DFT results

Formula & Case & Functional & Remark & Result \\
\hline
amorphous 2:1:2 indium-gallium-zinc oxide & Zn atom (neighbours O at 1.90 and 1.99 Å; H at 1.69 Å; nearest metal In at 2.77 Å; 1.69 Å from the defect) at an O vacancy holding one H (charge 0; as H on metal; the missing O was bonded to 2 In and 1 Zn; nearest metals Zn at 1.8 Å, In at 2.2 Å, In at 2.3 Å, Zn at 2.9 Å and Ga at 3.5 Å) & HSE06 on r²SCAN geometries & not checked against measurements; a learned potential made the glass; it may ionize in a larger cell; the isotropic part lacks core polarization; this form is never the stable one in HSE06 & isotropic ⁶⁷Zn hyperfine coupling 243 MHz; principal ⁶⁷Zn hyperfine value (smallest in size) 230 MHz; principal ⁶⁷Zn hyperfine value (middle in size) 232 MHz; principal ⁶⁷Zn hyperfine value (largest in size) 266 MHz \\
F-43m InAs host with phosphorus incorporated at 3.12% of the arsenic lattice positions (5.6×10²⁰ cm⁻³) & regular array of uncharged dopant atoms, r2SCAN+rVV10-optimized cell of the undoped host, spin-orbit effects omitted & TASK on r²SCAN geometries & not checked against measurements & band velocity relative to the undoped band's (corrected for the array's band folding, conduction band, at the level that one electron per dopant would reach) 0.99; spectral weight kept by the unfolded band (conduction band, at the level that one electron per dopant would reach) 100 %; share of the band on P (conduction band, at the level that one electron per dopant would reach) 1.5 %; share of the band on the replaced atom before doping (conduction band, at the level that one electron per dopant would reach) 1.3 % \\